Calculations on the band of the antisymmetric N-H stretch of NH2 bonded to Hf (one mode per cell) at the reacting site before the step N-Hf(NH2)(NEtMe)2* + NH3 → N-Hf(NH2)2(NEtMe)* + HNEtMe (earlier: Hf(NEtMe)4 binds at N-H and loses NEtMe as HNEtMe, then NH3 replaces the grafted group's NEtMe with NH2, releasing HNEtMe) on β-Si3N4(0001) functionalized with NH2 at 6.0/nm² and NH at 6.0/nm² (1.5 nm² per periodic cell) with r2SCAN+rVV10 (remark: not checked against measurements) yield an infrared intensity per cell for polarization perpendicular to the surface of 0.0 km/mol. With DFT-PBEsol, we obtain for the band of the C-C stretch of CH2 bonded to C and N (2 modes per cell) at the reacting site after the step O-H* + SiMe3(NC4H8) → O-SiMe2(NC4H8)* + CH4 on hydroxylated (101) face of α-cristobalite SiO2 with 4.9 OH nm⁻² present as single silanols (1.6 nm² per periodic cell) (remark: not checked against measurements; the product may have lower forms) an infrared intensity per cell for polarization perpendicular to the surface of 2.2 km/mol.